Task: estimate the r2SCAN result for Mn on Zn's site in Zn4SeS3 (P-43m) (an ordered alloy).
Answer: distance from the Mn atom to its nearest neighbour, S (charge +1) 2.35 Å, displacement of the Mn atom from the lattice site (charge +1) 0.07 Å, distance from the Mn atom to its nearest neighbour, S (charge 0) 2.41 Å and displacement of the Mn atom from the lattice site (charge 0) 0.05 Å